First-principles data

With GGA-PBEsol, we obtain for Ag$_{2}$NaPd$_{3}$O$_{6}$ in P2/m a computed band gap of 0.00 eV.
With TASK, we obtain for RhRb$_{3}$H$_{6}$ in Fm-3m a computed band gap of 4.32 eV.
With HSE, we obtain for TlSbTeO$_{6}$ in P312 (+2% biaxial strain in the (0001) plane) a computed band gap of 2.43 eV.
Calculations on CoSF in P3m1 with DD-RSH-CAM yield a computed band gap of 4.13 eV.
Calculations on ZnPd$_{6}$Hf in P4/mmm (+1.5% biaxial strain in the (001) plane) with WC yield a computed band gap of 0.00 eV.
Calculations on Ni$_{6}$GeSi$_{2}$ in P-62m with HSE (remark: doubtful: it relaxed to a cell whose proportions differ from the given one's by over 8%) yield a computed band gap of 0.00 eV.
Calculations on ordered Ag$_{2}$AuTa$_{0.5}$Nb$_{0.5}$Se$_{3.5}$S$_{0.5}$ in Pm with HSE yield a computed band gap of 2.03 eV.
Calculations on PtMo$_{3}$GeSi$_{3}$ in P4mm with HSE yield a computed band gap of 0.00 eV.
Calculations on InB$_{2}$NSb$_{2}$ in Cm with HSE yield a computed band gap of 0.00 eV.
With PBEsol+DMFT, we obtain for GaTiB in P-6m2 (-1% biaxial strain in the (0001) plane) a computed band gap of 0.00 eV.
Calculations on SrCaBi4O8 in Cm with HSE06+D3(BJ) yield a computed band gap of 3.71 eV.
Calculations on ordered Hg$_{0.25}$Zn$_{0.75}$Se$_{0.5}$Te$_{0.5}$ in P3m1 (+3% uniaxial strain along [11-20], other dimensions held) with HSE yield a computed band gap of 0.48 eV.
With GGA-PBEsol, we obtain for Al$_{4}$GaN$_{2}$P$_{3}$ in I-4m2 a computed band gap of 0.00 eV.
Calculations on Zn$_{4}$CuIr$_{2}$ in Cmmm (on the lattice of Ir2AuZn4) with HSE yield a computed band gap of 0.00 eV.
Calculations on HgPbNa$_{2}$Cl$_{6}$ in R3 (+0.75% uniaxial strain along [1-100]) with HSE yield a computed band gap of 3.36 eV.
With r²SCAN, we obtain for Al$_{4}$Ni$_{2}$IrCu in Pmm2 a computed band gap of 0.00 eV.
With DD-r2SCANH, we obtain for BiYO$_{2}$F$_{2}$ in P-4m2 a computed band gap of 4.01 eV.
Calculations on ordered GaP$_{0.75}$Sb$_{0.25}$ in I-42m with r2SCAN0 yield a computed band gap of 2.40 eV.
Calculations on ScInAl2O6 in P-3m1 (at 8 GPa) with LAK yield a computed band gap of 4.26 eV.
Calculations on pyrite-type zinc diselenide with MS2 yield a computed band gap of 1.14 eV.
With LAK, we obtain for InCa$_{3}$O in Pm-3m (at 4 GPa) a computed band gap of 0.00 eV.
Calculations on Pb$_{5}$SrTe$_{6}$ in C2/m with r2SCAN0 yield a computed band gap of 2.36 eV.
With r²SCAN, we obtain for PbGe$_{3}$Si$_{8}$ in P3m1 a computed band gap of 0.00 eV.
With B1WC, we obtain for ordered Mg$_{0.5}$Zn$_{0.5}$S$_{0.75}$Se$_{0.25}$ in R3m (on the lattice of Cd2Zn2S3Se) a computed band gap of 2.62 eV.